First-principles data

Task: estimate the r2SCAN+rVV10 result for the band of the umbrella of CH3 bonded to C (mixed with the wag of CH2 bonded to C and N; 7 modes per cell) at the reacting site after the step Si-H* + Hf(NEt2)4 → Si-Hf(NEt2)3* + HNEt2 on Si(100)-(2×1):H with one H bonded to each Si of every dimer (1.2 nm² cell) (remark: not checked against measurements; the product may have lower forms).
Answer: infrared intensity (per cell, field normal to the surface) 9.4 km/mol

Task: estimate the DFT (r2SCAN) result for vanadium diffusion via vacancies in hexagonal WC [P-6m2] (on W's site, paired with a vacancy of W).
Answer: Bader charge of V (at the transition state) 1.48 e, magnetic moment of V (at the transition state) 0 μB, relaxation volume (at the transition state) -1.8 Å³ and shortest V-C distance (at the transition state) 2.17 Å

Q: What does harmonic transition-state theory on RPBE//rev-vdW-DF2 give for SiHCl3* → SiHCl2* + Cl* on F-precovered, Si-terminated TaSi2(10-12) (15.7 F/nm²) (1.53 nm² cell) (remark: the surface itself rearranges; the layer rearranges into a lower form than its reference; the layer has a lower arrangement that the search missed; counts from the reactant's rearranged layer; the top may be too high, as its layer is in a higher form than the reactant's; the search may have missed a lower arrangement of the layer; may include a further rebuilding of the surface; further bonds break past the saddle; the reactant is unbound in this method, so this means little)?
A: The log10 of the forward rate constant in s⁻¹ (200 °C) is -24.6, the log10 of the forward rate constant in s⁻¹ (300 °C) is -18.2 and the log10 of the forward rate constant in s⁻¹ (400 °C) is -13.7.

Task: estimate the r2SCAN on r2SCAN+rVV10 geometries result for a surface Si atom (bonded to Si and 2 Ge, and to Cl of the adsorbate; 0.7 Å below the adsorbate-free surface's top heavy atom) beside intact adsorbed MoO2Cl2 on p(2×2) asymmetric-dimer phase of clean Si0.5Ge0.5(100) (coverage 0.82 per nm²) (remark: one random arrangement of the alloy; at best metastable, as a reacted form is lower).
Answer: Bader charge of Si (ground state) 0.40 e and Bader charge of Si (with the core hole, counting its charge) -0.36 e

Q: What does r2SCAN+rVV10 give for the reaction N-H* + N-Ga(NH2)2* → (N)2Ga(NH2)* + NH3 (condensation; following N-H* + GaMe3 → N-GaMe2* + CH4 and then N-GaMe2* + NH3 → N-GaMe(NH2)* + CH4 and then N-GaMe(NH2)* + NH3 → N-Ga(NH2)2* + CH4; the grafted Ga is bonded to one N and one NH2 of the surface) on β-phase Si3N4(0001) at coverages of 6.0 NH2 nm⁻² and 6.0 NH nm⁻² (1.50 nm² cell) (remark: the saddle covers only part of the step)?
A: The calculated gap of the thin slab with its surface states (at the transition state) is 3.18 eV.

Task: estimate the TASK on r2SCAN+rVV10 geometries result for HfS2 (P-3m1) with N on 2.08% of the S sites (6.2×10²⁰ cm⁻³) (bulk layered crystal, periodic array of neutral dopants, at the undoped r2SCAN+rVV10 lattice, no spin-orbit coupling) (remark: the same calculation in HSE06 missed its lab check).
Answer: calculated change in the band gap (undoped host with as many holes in jellium) 0.026 eV, optical effective mass (undoped host with as many holes in jellium) 0.919 m_e and unscreened plasma energy (undoped host with as many holes in jellium) 0.965 eV

Q: What does ωB97M-V//ωB97X-D3(BJ) give for gaseous Mo(NH3) (name: amminemolybdenum)?
A: The Mo 5s share of the extra electron's orbital in the fragmented anion is 94 %, the share of the extra electron's orbital in the fragmented anion that lies outside the free atoms' occupied shells is 4 % and the root-mean-square radius of the extra electron's orbital in the fragmented anion is 2.8 Å.

Task: estimate the HSE06 ΔSCF on r2SCAN+rVV10 geometries result for a surface Si atom (bonded to O and 2 C, and to S of the adsorbate; 1.4 Å below the adsorbate-free surface's top heavy atom) beside reacted atomic S (turned into CH3S (with CH3 from the slab, on Si)) on α-cristobalite SiO2(101) surface with 2.4 OSi(CH3)3 and 2.4 OH groups per nm² (coverage 0.61 per nm²) (remark: its lab check passed, but had no case like this; one of several forms of this termination; other products may be lower).
Answer: core-level Si 2p3/2 binding energy (from the vacuum level of the adsorbate-free surface, calibrated to one measured line) 106.04 eV and core-level Si 2p3/2 binding-energy shift (relative to the substrate's own line) -1.83 eV

Task: estimate the r2SCAN ΔSCF result for the complex formed by N replacing C and Ge replacing Si in 4H-SiC (4H polytype, charge +1, on the Si site with 4 C at 1.89 to 1.90 Å and the C site with 4 Si at 1.88 to 1.90 Å, atom: Ge with 3 C at 1.93 Å and 1 N at 2.03 Å, part of the defect) (remark: such values missed their lab check).
Answer: core-level Ge 2p binding-energy shift (relative to Ge on Si's site at charge 0) 1.01 eV, initial-state part of the Ge 2p shift (relative to Ge on Si's site at charge 0) 0.96 eV and final-state (screening) part of the Ge 2p shift (relative to Ge on Si's site at charge 0) 0.05 eV

Q: What does rev-vdW-DF2//r2SCAN+rVV10 give for the reaction O-H* + SiMe(NMe2)3 → O-SiMe(NMe2)2* + HNMe2 (first ligand exchange) on α-Al2O3(0001) hydroxylated to 15.3 bridging OH/nm² (1.37 nm² cell) (remark: r2SCAN+rVV10 missed its lab check on barriers)?
A: The activation barrier (from the adsorbed state) is 2.03 eV, the transition-state energy (relative to the separated reactants) is 1.30 eV, the reverse barrier (from the adsorbed products) is 2.42 eV and the overall barrier (largest rise from any state to a later one, desorption included) is 2.03 eV.

Q: What does RPBE give for orthorhombic NiAl3 [Pnma] (cementite-type structure, axes c < a < b, in tension along [100], other stresses relaxed)?
A: The true tensile stress (at 12.5% tensile strain) is 10.6 GPa, the true tensile stress (at 13.8% tensile strain) is 10.4 GPa and the true tensile stress (at 15% tensile strain) is 10.1 GPa.

Q: What does r2SCAN on r2SCAN+rVV10 geometries give for an O atom (bonded to 2 O) of intact adsorbed O3 on aminated m-HfO2(001) surface with bridging NH2 and bridging OH coverages of 3.8 and 3.8 nm⁻², respectively (coverage 0.95 per nm²) (remark: the surface is metastable, as it has a lower form; at best metastable, as a reacted form is lower; a bond of the surface opens; less sure, as electrons probably drifted into a level that the hole pulls down)?
A: The Bader charge of O (with the core hole, counting its charge) is 0.04 e and the adsorbate's gain of Bader electrons with the core hole (which overstates the charge transfer) is 0.41.

Q: What does RPBE on r2SCAN geometries give for Nb hopping between interstitial positions in cubic HfN [Fm-3m] (remark: not checked against measurements)?
A: The migration barrier (in all three dimensions) is 1.48 eV and the solution energy at the highest saddle (against bulk Nb) is 12.09 eV.

Task: estimate the collision-limit rate theory on ωB97M-V//ωB97X-D3(BJ) result for the gas-phase protolysis YCl3 + N2H4 → Y(NH2NH)Cl2 + HCl (remark: this method missed its lab check on rates; no saddle was found, and the real rate may be far lower; the pair may be trapped as a complex).
Answer: log10 of an upper bound on the reaction probability per collision (100 °C, high-pressure limit) -6.9, log10 of an upper bound on the reaction probability per collision (200 °C, high-pressure limit) -5.6, log10 of an upper bound on the reaction probability per collision (300 °C, high-pressure limit) -4.7 and log10 of an upper bound on the reaction probability per collision (400 °C, high-pressure limit) -4.0

Task: estimate the r2SCAN+rVV10 result for HCl/m-WO3(001) at a coverage of 2.8 HCl per nm², starting from the clean surface (1.08 nm² cell).
Answer: highest occupied level of the slab's upper half (relative to vacuum) -7.96 eV and lowest unoccupied level of the slab's upper half (relative to vacuum) -6.40 eV

Q: What does DFT (r2SCAN) give for a near-interface interstitial H atom in the Al2SiO5-on-GaN(0001) stack (0.3 Å into the GaN from interface 2, the N face, (000-1), of GaN against Al2SiO5, bonded to 1 N at charge +1, bonded to 1 Si at charge -1, Fermi level at the VBM of GaN, against H2 molecules) (remark: one site in one model; not checked against measurements)?
A: The formation energy (charge +1) is -1.40 eV and the formation energy (charge -1) is 3.53 eV.